rhombohedral HgZnTeS (No. 160), (11-26)-oriented surface; r²SCAN (remark: perhaps lowered by a distortion); surface energy σ 0.1 J m⁻²
GdAu (Pm-3m), (211) surface; r²SCAN; surface energy σ 1.1 J m⁻²
monoclinic Ca2Si2AsP3 (No. 5), (30-1)-oriented surface; r²SCAN; surface energy σ 0.7 J m⁻²
tetragonal Ta4NiAl (No. 124), (210)-oriented surface, non-spin-polarized; r²SCAN; surface energy σ 2.9 J m⁻²
tetragonal Nb3Si (No. 82), (110)-oriented surface; r²SCAN; surface energy σ 2.3 J m⁻²
tetragonal Ta2Ge (No. 140), (211)-oriented surface; r²SCAN; surface energy σ 2.2 J m⁻²
tetragonal Fe2NiB (No. 82), (100)-oriented surface; r²SCAN; surface energy σ 2.7 J m⁻²
orthorhombic titanium digermanide (No. 63), (111)-oriented surface; r²SCAN; surface energy σ 1.1 J m⁻²
monoclinic SiTeS (No. 14), (100)-oriented surface; r²SCAN; surface energy σ 0.0 J m⁻²
Sc2GeO5 (C2/c), (310) surface; r2SCAN+rVV10; surface energy σ 1.3 J m⁻²
monoclinic Sc5SnTe5 (No. 12), (101)-oriented surface; r2SCAN+rVV10; surface energy σ 0.6 J m⁻²
trigonal Sr3Al3NbSi2O14 (No. 150), (20-21)-oriented surface; r²SCAN; surface energy σ 1.3 J m⁻²
trigonal CaMn2Bi2 (No. 164), (20-21)-oriented surface; r²SCAN; surface energy σ 0.5 J m⁻²
tetragonal Zr5Al3 (No. 140), (101)-oriented surface; r²SCAN; surface energy σ 1.8 J m⁻²
cubic ZnGa5O8 (No. 216), (111)-oriented surface; r²SCAN; surface energy σ 0.2 J m⁻²
cubic Sc2MgHg (No. 225), (111)-oriented surface; r2SCAN+rVV10 (remark: perhaps lowered by a distortion); surface energy σ 1.4 J m⁻²
HfFe6Ge6-type GdMn6Ge6, (0001)-oriented surface; r²SCAN; surface energy σ 1.6 J m⁻²
tetragonal RbMnTe2 (No. 119), (110)-oriented surface; r²SCAN; surface energy σ 0.0 J m⁻²
YMgAg (P-62m), (11-20) surface; r²SCAN; surface energy σ 1.1 J m⁻²
wurtzite zinc telluride (No. 186), (21-30)-oriented surface; r²SCAN; surface energy σ 0.3 J m⁻² [measured: ZnTe (F-43m): surface energy 0.56 J/m² ((110) face, fracture energy, fracture experiments)]
orthorhombic Zn2Sn2SbP3 (No. 17), (100)-oriented surface; r²SCAN; surface energy σ 0.6 J m⁻²
triclinic Cu2ZnSnTe2Se2 (No. 1), (112)-oriented surface; r²SCAN (remark: may be polar); surface energy σ 0.4 J m⁻²
Sc2Te (Pnma), (301) surface; r2SCAN+rVV10; surface energy σ 1.1 J m⁻²
hexagonal Sr3AlN3 (No. 176), (0001)-oriented surface; r²SCAN; surface energy σ 0.6 J m⁻²